At the GFN1-xTB (tight binding) level, SnCSi₆ (P4̄2m) ((001) in-plane biaxial strain of -1%) shows a computed band gap Eg of 0.0 eV.
At the LDA level, Cu₄PdNiSn₂ (Pmm2) ((001) in-plane biaxial strain of -3%) shows a computed band gap Eg of 0.0 eV.
At the rev-vdW-DF2 level, SnPbSTe (R3m) (under 1.5 GPa) (remark: doubtful: the gap is so narrow that the bands may be crossed or inverted) shows a computed band gap Eg of 0.1 eV.
At the rVV10 level, Ti2TaNbN4 (Pmm2) (on the lattice of Zr2TaNbN4) shows a computed band gap Eg of 0.0 eV.
According to HSE, PbCaTi2O6 (R3m) (-3% biaxial strain in the (0001) plane) has a computed band gap Eg of 3.4 eV.
At the LDA level, InAlO₃ (Imma) (under 9 GPa) shows a computed band gap Eg of 2.2 eV.
According to LDA, MgZn2S3 (P3m1) has a computed band gap Eg of 2.3 eV.
At the GGA-PBEsol level, InGa₄AlP₆ (P3m1) (at the lattice parameters of InGa₄AlAs₆) shows a computed band gap Eg of 0.5 eV.
At the HSE06@PBE level, MoSeTe (R3m) shows a computed band gap Eg of 0.9 eV.
At the HSE06@PBE level, a 2D sheet of ordered W₀.₅Mo₀.₅Se₂ (+3% equibiaxial in-plane strain) shows a computed band gap Eg of 1.6 eV.
At the PBE+D3 level, Sb₃AsSe₃ (R3m) (ε_[11̄00] = -2.4%, uniaxial) shows a computed band gap Eg of 0.6 eV.
At the r²SCAN level, ordered Hf₀.₅Zr₀.₅O₂ (P4̄m2) (under 16 GPa) shows a computed band gap Eg of 4.7 eV.
At the HSE level, Zn₂AsBr (R3m) (+1.5% [0001]/[11̄00] shear strain) shows a computed band gap Eg of 0.3 eV.
At the GGA-PBE level, Ta7WC6Si2 (Cm) (+1.6% uniaxial strain along [001]) shows a computed band gap Eg of 0.0 eV.
At the SCAN level, Sr₃Zr₂SnO₉ (P4/mmm) (under 3 GPa) shows a computed band gap Eg of 3.9 eV.
At the PW91 level, ordered Mo₀.₂₅W₀.₇₅ (Fm3̄m) shows a computed band gap Eg of 0.0 eV.
At the GFN1-xTB (tight binding) level, Mo₃VS₈ (Imm2) (ε_[001] = +1.5%, uniaxial) (remark: doubtful: it relaxed to a cell whose proportions differ from the given one's by over 8%) shows a computed band gap Eg of 0.0 eV.
At the r²SCAN+D3(BJ) level, NbWS4 (Cm) (-1.5% uniaxial strain along [010]) shows a computed band gap Eg of 0.0 eV.
At the PBEsol0 level, ordered Ge₀.₂₅Si₀.₇₅ (P3m1) shows a computed band gap Eg of 1.7 eV.
At the GGA-PBEsol level, B2 MnRh ((001) in-plane biaxial strain of -2%) shows a computed band gap Eg of 0.0 eV.
At the HSE06@PBE level, high quartz (silicon(IV) oxide) (-3% biaxial (0001) strain at constant perpendicular cell length) shows a computed band gap Eg of 7.6 eV. Experimentally, unstrained SiO2 (quartz, P3121) has a band gap of 9.0 eV (approximate).
According to HSE, ordered PbZr₀.₅Hf₀.₅O₃ (P4/mmm) has a computed band gap Eg of 3.5 eV.
According to PBE+SOC, cubic rubidium tin triiodide (remark: doubtful: the gap is so narrow that the bands may be crossed or inverted) has a computed band gap Eg of 0.1 eV.
According to GW (G0W0@LDA), Cu2O (Pn-3m) has a computed band gap Eg of 1.4 eV. Measurements on Cu2O (Pn-3m) find a band gap of 2.0 eV (bulk).